At the DFT-LDA level, polar orthorhombic (Pca21) ZrO2 with N on 3.12% of the anion sites and compensating vacancies on 1.56% of the O sites (clamped to the polar phase's (001) plane at 0% biaxial strain, in its own lowest orientation, Zr32O61N2 cell) (remark: not checked against measurements) shows a shortest lattice parameter of the pseudocubic cell of 5.020 Å, a second-longest pseudocubic lattice parameter of 5.050 Å and a maximum pseudocubic lattice parameter of 5.208 Å. According to HSE06 hybrid DFT, La/V co-substituted Hf0.5Zr0.5O2 (monoclinic, P21/c) with cation fractions of 9.38% and 9.38%, respectively (fully relaxed, single Hf13Zr13La3V3O64 SQS) (remark: not checked against measurements) has a shortest lattice parameter of the pseudocubic cell of 5.163 Å, a second-longest pseudocubic lattice parameter of 5.183 Å and a maximum pseudocubic lattice parameter of 5.415 Å. According to r2SCAN meta-GGA, polar o-ZrO2 with 6.25% of the cations replaced by Lu and 1.56% of the O sites left vacant as compensation (epitaxially strained to the (111) plane of the polar phase at +2% biaxial strain, in its own lowest-energy orientation, single Zr30Lu2O63 SQS) (remark: not checked against measurements) has a shortest lattice parameter of the pseudocubic cell of 5.123 Å, a second-longest pseudocubic lattice parameter of 5.152 Å and a maximum pseudocubic lattice parameter of 5.331 Å. At the r2SCAN+rVV10 level, Ca-doped, O-deficient tetragonal ZrO2 (P42/nmc) with Ca on 6.25% of cation sites and compensating vacancies on 3.12% of O sites (epitaxially strained to the (111) plane of the polar phase at 0% biaxial strain, in its own lowest-energy orientation, single Zr30Ca2O62 SQS) (remark: not checked against measurements) shows a shortest lattice parameter of the pseudocubic cell of 5.115 Å, a second-longest pseudocubic lattice parameter of 5.123 Å and a maximum pseudocubic lattice parameter of 5.162 Å. According to DFT (PBEsol), antipolar Pbca HfO2 co-doped with 6.25% La on the cation sublattice and 3.12% H on the anion sublattice (fully relaxed, single Hf30La2O62H2 SQS) (remark: not checked against measurements) has a shortest lattice parameter of the pseudocubic cell of 5.024 Å, a second-longest pseudocubic lattice parameter of 5.082 Å and a maximum pseudocubic lattice parameter of 5.239 Å. At the DFT (PBEsol) level, the tetragonal polymorph of HfO2 (P42/nmc) with 6.25% of its cation sites taken by Sc and 3.12% by Mo (fully relaxed, single Hf29Sc2MoO64 SQS) (remark: not checked against measurements) shows a shortest lattice parameter of the pseudocubic cell of 5.044 Å, a second-longest pseudocubic lattice parameter of 5.048 Å and a maximum pseudocubic lattice parameter of 5.162 Å. According to r2SCAN meta-GGA, Ba/Ta co-substituted HfO2 (monoclinic, P21/c) with cation fractions of 3.12% and 6.25%, respectively (fully relaxed, single Hf29Ta2BaO64 SQS) (remark: not checked against measurements) has a shortest lattice parameter of the pseudocubic cell of 5.134 Å, a second-longest pseudocubic lattice parameter of 5.199 Å and a maximum pseudocubic lattice parameter of 5.300 Å. At the r2SCAN+rVV10 level, co-substituted orthorhombic ZrO2 (space group Pbcn, No. 60) with 6.25% Y occupancy of the cation sites and 3.12% Cl occupancy of the anion sites (fully relaxed, single Zr30Y2O62Cl2 SQS) (remark: not checked against measurements) shows a shortest lattice parameter of the pseudocubic cell of 5.062 Å, a second-longest pseudocubic lattice parameter of 5.242 Å and a maximum pseudocubic lattice parameter of 5.675 Å. According to DFT-LDA, antipolar orthorhombic (Pbca) Hf0.5Zr0.5O2 with Mg on 3.12% of the cation sites and compensating vacancies on 1.56% of the O sites (clamped to the polar phase's (001) plane at +1% biaxial strain, in its own lowest orientation, one quasi-random Zr16Hf15MgO63 cell) (remark: not checked against measurements) has a shortest lattice parameter of the pseudocubic cell of 4.935 Å, a second-longest pseudocubic lattice parameter of 5.046 Å and a maximum pseudocubic lattice parameter of 5.240 Å. According to r2SCAN+rVV10, polar o-HfO2 with 6.25% of the cations replaced by La and 1.56% of the O sites left vacant as compensation (epitaxially strained to the (111) plane of the polar phase at -2% biaxial strain, in its own lowest-energy orientation, single Hf30La2O63 SQS) (remark: not checked against measurements) has a shortest lattice parameter of the pseudocubic cell of 5.028 Å, a second-longest pseudocubic lattice parameter of 5.063 Å and a maximum pseudocubic lattice parameter of 5.220 Å. According to DFT (PBEsol), vacancy-compensated Sc-doped Hf0.5Zr0.5O2 in the antipolar Pbca structure, 12.5% Sc on cation sites, 3.12% V_O on O sites (epitaxially strained to the (001) plane of the polar phase at -2% biaxial strain, in its own lowest-energy orientation, single Hf14Zr14Sc4O62 SQS) (remark: not checked against measurements) has a shortest lattice parameter of the pseudocubic cell of 4.937 Å, a second-longest pseudocubic lattice parameter of 5.105 Å and a maximum pseudocubic lattice parameter of 5.222 Å. At the r2SCAN meta-GGA level, t-HfO2 (P42/nmc) with 3.12% N on the anion sites and 1.56% compensating O vacancies (per O site) (epitaxially constrained to the polar phase's -2% biaxially strained (001) plane, in its own most stable orientation, Hf32O61N2 cell) (remark: not checked against measurements; the tetragonal cell is distorted, and is tetragonal only on average) shows a shortest lattice parameter of the pseudocubic cell of 4.931 Å, a second-longest pseudocubic lattice parameter of 5.138 Å and a maximum pseudocubic lattice parameter of 5.210 Å. At the DFT (PBEsol) level, Al/Ta co-substituted Hf0.5Zr0.5O2 (monoclinic, P21/c) with cation fractions of 6.25% and 6.25%, respectively (epitaxially strained to the (001) plane of the polar phase at 0% biaxial strain, in its own lowest-energy orientation, single Hf14Zr14Al2Ta2O64 SQS) (remark: not checked against measurements) shows a shortest lattice parameter of the pseudocubic cell of 4.996 Å, a second-longest pseudocubic lattice parameter of 5.243 Å and a maximum pseudocubic lattice parameter of 5.245 Å. According to r2SCAN meta-GGA, polar orthorhombic (Pca21) HfO2 with Y on 6.25% of the cation sites and compensating vacancies on 1.56% of the O sites (clamped to the polar phase's (001) plane at +3% biaxial strain, in its own lowest orientation, one quasi-random Hf30Y2O63 cell) (remark: not checked against measurements) has a shortest lattice parameter of the pseudocubic cell of 4.974 Å, a second-longest pseudocubic lattice parameter of 5.197 Å and a maximum pseudocubic lattice parameter of 5.419 Å. According to HSE06 hybrid DFT, the tetragonal polymorph of HfO2 (P42/nmc) with 6.25% of its cation sites taken by Ca and 12.5% by Nb (fully relaxed, single Hf26Nb4Ca2O64 SQS) (remark: not checked against measurements; the tetragonal cell is distorted, and is tetragonal only on average) has a shortest lattice parameter of the pseudocubic cell of 5.066 Å, a second-longest pseudocubic lattice parameter of 5.081 Å and a maximum pseudocubic lattice parameter of 5.320 Å. According to DFT (PBEsol), polar orthorhombic (Pca21) HfO2 with Be on 3.12% of the cation sites and compensating vacancies on 1.56% of the O sites (clamped to the polar phase's (001) plane at -2% biaxial strain, in its own lowest orientation, one quasi-random Hf31BeO63 cell) (remark: not checked against measurements) has a shortest lattice parameter of the pseudocubic cell of 4.932 Å, a second-longest pseudocubic lattice parameter of 5.125 Å and a maximum pseudocubic lattice parameter of 5.243 Å.